{"formula": "monoclinic Ga₇SbSe₂₀", "sg": "Cm", "case": "(100)-oriented surface", "xc": "r2SCAN+rVV10", "surface energy σ [J m-2]": 0.16}
{"formula": "cubic PtSbTe", "sg": "P2₁3", "case": "neutral Va_{Sb} defect, Sb-rich", "xc": "r2SCAN meta-GGA", "formation energy E_f [eV]": 1.28}
{"formula": "orthorhombic Al₂₇As₁₇BiCu₉Se₁₈", "sg": "Pmm2", "case": "(001)-oriented surface", "xc": "r2SCAN meta-GGA", "remark": "may be polar", "surface energy σ [J m-2]": 0.54}
{"formula": "triclinic Li₂Mn₂O₁₂P₃", "sg": "P1̄", "xc": "r2SCAN+U", "magnetization M [μ_B/atom]": 0.00}
{"formula": "monoclinic Ga₁₅Ge₄PdSb₈Te₄", "sg": "Cm", "case": "(201̄)-oriented surface", "xc": "r2SCAN+rVV10", "surface energy σ [J m-2]": 0.75}
{"formula": "monoclinic HfN₄Ti₅", "sg": "C2/m", "xc": "r2SCAN+rVV10", "mean atomic volume [Å3/atom]": 11.7}
{"formula": "trigonal GeNa₂O₆Te", "sg": "P3̄1c", "xc": "HSE06 hybrid DFT", "theoretical minimum vertical gap between the valence and conduction bands [eV]": 4.94, "theoretical band gap with SOC [eV]": 4.87}
{"formula": "cubic O₁₂Ra₃Ta₄", "sg": "Im3̄m", "xc": "r2SCAN meta-GGA", "mean atomic volume [Å3/atom]": 14.3}
{"formula": "monoclinic BaS₄SiSr", "sg": "P2₁/m", "xc": "r2SCAN meta-GGA", "mean atomic volume [Å3/atom]": 26.1}
{"formula": "SnGeS2", "sg": "Pmc21", "xc": "optB86b-vdW", "mean atomic volume [Å3/atom]": 22.5}
{"formula": "rhombohedral HfMgO₃", "sg": "R3c", "xc": "derived from HSE06, and from the study of self-trapping (r2SCAN, with the carrier's self-interaction removed), with any spin-orbit correction", "theoretical bandgap with any SOC correction, minus the depth of the electron polaron level [eV]": 5.56}
{"formula": "mu-Fe₇Nb₆", "sg": "R3̄m", "xc": "r2SCAN meta-GGA", "maximum local moment m_max [Bohr magnetons]": 2.72, "magnetization [T]": 0.00, "absolute DOS spin polarization at E_F [%]": 0.00, "energy gain of the FM state over the most stable alternative spin configuration [meV per magnetic atom]": -21}
{"formula": "tetragonal Ga₂GeTe", "sg": "I4̄2d", "xc": "r2SCAN, without spin-orbit coupling, averaged at 300 K, over all directions", "avg. m_h* [m0]": 0.32}
{"formula": "Ti2MoPb", "sg": "Fm-3m", "case": "(331) surface", "xc": "r2SCAN meta-GGA", "vacuum work function [eV]": 4.12}
{"formula": "tetragonal Bi₂O₂Te", "sg": "I4/mmm", "case": "(112)-oriented surface", "xc": "r2SCAN meta-GGA", "E_vac − E_VBM [eV]": 4.69}
{"formula": "monoclinic Gd₅O₁₂Ru₂", "sg": "C2/m", "xc": "r2SCAN meta-GGA", "elongation ratio of the Wulff shape": 1.19, "flatness of the Wulff construction": 1.14, "surface area fraction of the dominant form on the equilibrium crystal shape [%]": 51, "mean surface energy of the equilibrium morphology [J m-2]": 1.18, "formation energy ΔE_f for a 5 nm crystallite [eV atom⁻¹]": -2.791, "Wulff shape sphericity Ψ": 0.87}
{"formula": "monoclinic Cu₂SSiTe₃Zn", "sg": "Cm", "case": "Ni_{Si} defect", "xc": "the study of a defect (r2SCAN, along one configuration coordinate)", "full width at half height of the defect luminescence band at 300 K [eV]": 0.12}
{"formula": "Hf4TiC5", "sg": "I4/m", "case": "(310) surface", "xc": "r2SCAN meta-GGA", "vacuum work function [eV]": 4.22}
{"formula": "tetragonal AlCuFe", "sg": "P4/nmm", "case": "(110)-oriented surface", "xc": "r2SCAN meta-GGA", "r2SCAN E_ad(H₂O) [eV]": -0.44, "r2SCAN E_ad(NH₃) [eV]": -0.80, "r2SCAN adsorption energy difference (H₂O minus NH₃) [eV]": 0.362}
{"formula": "orthorhombic Cd₂MgSSe₂", "sg": "Imm2", "xc": "r2SCAN+rVV10", "theoretical VBM–CBM gap [eV]": 1.75}
{"formula": "orthorhombic Ba₄Cl₅Sb", "sg": "Immm", "case": "(015)-oriented surface", "xc": "r2SCAN meta-GGA", "surface energy σ [J m-2]": 0.27}
{"formula": "orthorhombic Ba₂O₇Sb₂", "sg": "Imma", "xc": "r2SCAN meta-GGA", "mean atomic volume [Å3/atom]": 14.8}
{"formula": "rhombohedral AsBi", "sg": "R3m", "xc": "r2SCAN+rVV10", "mean atomic volume [Å3/atom]": 27.9}
{"formula": "monoclinic BiCaO₃", "sg": "P2₁/c", "xc": "the study of doping limits (r2SCAN, against HSE06's band edges)", "n-type doping limit (E_CBM − E_F) [eV]": 1.14}